Simulation summary

Formula, System, Method, Remark, Result
bare W(110) slab, "reaction Mo(PhEt)2 → C16H19Mo* + H* (by C-H scission; Mo(PhEt)2 = bis(ethylbenzene)molybdenum) at a full inhibitor layer of aniline (bound by aniline → C6H6N* + ½ H2; 2.7 per nm²), cell footprint 1.48 nm²", rev-vdW-DF2//r2SCAN+rVV10, not checked against measurements, surface reaction barrier starting from the adsorbed state 1.27 eV
bare Cu(110) slab, "reaction [C6H6N]* + HfCl4 → Cl* + [C6H6N]HfCl3* at a full inhibitor layer of aniline (bound by aniline → C6H6N* + ½ H2; 3.7 per nm²), surface cell area 1.08 nm², p = 10 Pa", transition-state theory on r2SCAN+rVV10, not checked against measurements; the top may be a constrained point on the way into the layer; with estimated vibrations, "log10(A / s⁻¹) for the reaction from the adsorbed state at 250 °C 13.1; lg(k/s⁻¹) for the reaction starting from the adsorbed state, 250 °C 5.0"
amorphous SiO2 with 4.1 OH per nm², "reaction O-H* + CoCp(CO)2 → O-Co(CO)2* + CpH (CoCp(CO)2 = dicarbonyl(cyclopentadienyl)cobalt) at a full inhibitor layer of acetic acid (bound by AcOH + OH* → C2H3O2* + H2O; 3.4 per nm²), 1.45 nm² cell", ωB97M-V//r2SCAN+rVV10, "not checked against measurements; from a constrained structure, not a true saddle; one patch of a glass that a learned potential made; the slab has a lower form", "apparent activation energy relative to the separated reactants 2.43 eV; surface reaction barrier starting from the adsorbed state 3.15 eV; shift of the transition-state energy by the inhibitor, inhibited less uninhibited surface, each at its best site 1.38 eV"
"bare Mo(110) versus 4H-SiC(0001), with one H on each top Si atom", "initial uptake of MoCl5 with no inhibitor, partial pressure of the precursor: 10 Pa", transition-state theory on optB88-vdW//r2SCAN+rVV10 (no better than guessing on published processes), "r2SCAN+rVV10 missed its lab check on sticking probabilities; first steps on ideal surfaces, not a film's selectivity; the limits are for a further step that takes 1 s or no time; this approach missed its lab check on selectivity; uptake on H-terminated SiC is rough; uptake on Mo(110) may be too high", lower bound on log10[r(Mo(110))/r(H:SiC)] at 250 °C 14.3; lower bound on log10[r(Mo(110))/r(H:SiC)] at 400 °C 12.1; lower bound on log10[r(Mo(110))/r(H:SiC)] at 550 °C 10.7; upper estimate of the decadic logarithm of the uptake-rate ratio of Mo(110) to H-terminated SiC at 250 °C 20.4; upper estimate of the decadic logarithm of the uptake-rate ratio of Mo(110) to H-terminated SiC at 400 °C 16.9; upper estimate of the decadic logarithm of the uptake-rate ratio of Mo(110) to H-terminated SiC at 550 °C 14.6
clean (110)-oriented NiAl surface, "reaction HfCl4 → HfCl3* + Cl* at a full inhibitor layer of butanethiol (bound by BuSH → C4H9S* + ½ H2; 6.5 per nm²), surface cell area 0.92 nm², p = 10 Pa", transition-state theory on rev-vdW-DF2//r2SCAN+rVV10, "not checked against measurements; an inhibitor lifts off the surface, over an unknown barrier; from a constrained structure, not a true saddle; includes a rearrangement of the surface; its electronic state is in doubt; the inhibitors move aside, over an unknown barrier; with estimated vibrations", "lg(k/s⁻¹) for the reaction starting from the adsorbed state, 250 °C -17.6"
a-HfO₂ (F coverage: 6.7 nm⁻²), "reaction Ru(tmm)(CO)3 → Ru(tmm)(CO)2* + CO (Ru(tmm)(CO)3 = tricarbonyl(trimethylenemethane)ruthenium) at a full inhibitor layer of butanethiol (bound by BuSH + F* → C4H9S* + HF; 4.2 per nm²), cell footprint 1.19 nm²", HSE06-D3(BJ)//r2SCAN+rVV10, "not checked against measurements; a surface atom is drawn up, over an unknown barrier; one patch of a glass that a learned potential made; the slab has a lower form", ΔE_rxn (separated reactants → adsorbed products) 2.37 eV; reaction energy from the separated reactants to the separated products 2.38 eV
"Si(110), with one H on each top Si atom", "reaction Si3H8 → SiH2(SiH3)* + SiH3* (opening one of the surface's Si-Si bonds), 1.25 nm² cell", rev-vdW-DF2//r2SCAN+rVV10, r2SCAN+rVV10 missed its lab check on barriers, surface reaction barrier starting from the adsorbed state 2.85 eV; apparent activation energy relative to the separated reactants 2.48 eV
bare TiN(100), "bis(ethylcyclopentadienyl)ruthenium adsorbed on a full inhibitor layer of CF3C2H4SH (bound by CF3C2H4SH → C3H4SF3* + ½ H2; 5.6 per nm²), 1.78 nm² cell, gas at 10 Pa", transition-state theory on rev-vdW-DF2//r2SCAN+rVV10, not checked against measurements; with estimated vibrations, "log10 θeq of the intact molecule at 250 °C, neglecting reactions -9.1"
bare Ru(0001) slab, "reaction C9H22NO3Si* → C9H21NO3Si + H* at a full inhibitor layer of (3-aminopropyl)triethoxysilane (bound by APTES → SiC9H22NO3* + ½ H2; 1.3 per nm²), cell footprint 1.57 nm²", transition-state theory on r2SCAN+rVV10, this method missed its lab check on layers' densities and losses; faster ways of decomposing weren't searched; the loss may only thin the layer, "log10 of the site-normalized net reaction rate in s⁻¹ at 150 °C, with competing channels neglected -20.2; log10 of the site-normalized net reaction rate in s⁻¹ at 250 °C, with competing channels neglected -12.0; log10 of the site-normalized net reaction rate in s⁻¹ at 350 °C, with competing channels neglected -6.4; log10 of the site-normalized net reaction rate in s⁻¹ at 450 °C, with competing channels neglected -2.4"
Mo(110) surface covered by half a monolayer of oxygen on triply coordinated sites in a (2×1) pattern, "MoO2Cl2 adsorbed on a full inhibitor layer of (dimethylamino)trimethylsilane (bound by SiMe3(NMe2) → SiC3H9* + C2H6N*; 1.1 per nm²), cell footprint 1.82 nm²", transition-state theory on rev-vdW-DF2//r2SCAN+rVV10, "not checked against measurements; the inhibitors move aside, over an unknown barrier; with estimated vibrations", Arrhenius activation energy of molecular desorption at 400 °C 2.02 eV; log10 k_des (k_des in s⁻¹) for desorption of the intact molecule at 250 °C -1.6; log10 k_des (k_des in s⁻¹) for desorption of the intact molecule at 400 °C 2.7; log10 k_des (k_des in s⁻¹) for desorption of the intact molecule at 550 °C 5.5
amorphous Si3N4 with 4.3 NH2 and 4.3 NH per nm², "reaction [C6H5O]* + Ru(tmm)(CO)3 → [C6H5O]Ru(tmm)(CO)2* + CO (Ru(tmm)(CO)3 = tricarbonyl(trimethylenemethane)ruthenium) at a full inhibitor layer of phenol (bound by phenol → C6H5O* + H*; 1.7 per nm²), less one molecule per cell,, 1.16 nm² cell", ωB97M-V//r2SCAN+rVV10, not checked against measurements; its edge-sharing tetrahedra may be unusually reactive; one patch of a glass that a learned potential made; the slab has a lower form, ΔE_rxn (separated reactants → adsorbed products) 0.62 eV; reaction energy from the separated reactants to the separated products 0.92 eV
amorphous Al2O3 with 7.2 OH per nm², "reaction O-H* + RuO4 → O-RuO3(OH)*, 1.11 nm² cell, gas at 10 Pa", transition-state theory on HSE06-D3(BJ)//r2SCAN+rVV10, r2SCAN+rVV10 missed its lab check on sticking probabilities; includes a surface proton's move; its electronic state is in doubt; one patch of a glass that a learned potential made; the slab has a lower form, "activation energy of the reaction from the adsorbed state, from the local Arrhenius slope at 250 °C 1.78 eV; lg(k/s⁻¹) for the reaction starting from the adsorbed state, 250 °C -5.3; log10(r_fwd / s⁻¹) per site at 250 °C, reverse reaction neglected -9.4"
"Si₀.₅Ge₀.₅(100) with OH on each dimer's Si and H on its Ge, on alternate sides of the row", "reaction O-H* + MoO2Cl2 → O-MoO2Cl* + HCl, cell footprint 1.22 nm²", optB88-vdW//r2SCAN+rVV10, not checked against measurements; one random arrangement of the alloy, ΔE_rxn (separated reactants → adsorbed products) -0.60 eV; reaction energy from the separated reactants to the separated products -0.47 eV; E_des of the gaseous product 0.13 eV
amorphous Ta2O5 with 4.7 OH per nm², "tetrakis(dimethylamido)hafnium adsorbed on a full inhibitor layer of bis(dimethylamino)dimethylsilane (bound by SiMe2(NMe2)2 + H* → SiC4H12N* + C2H7N; 3.1 per nm²), 1.27 nm² cell", rev-vdW-DF2//r2SCAN+rVV10, not checked against measurements; one patch of a glass that a learned potential made; the slab has a lower form, molecular adsorption energy (negative if bound) -0.60 eV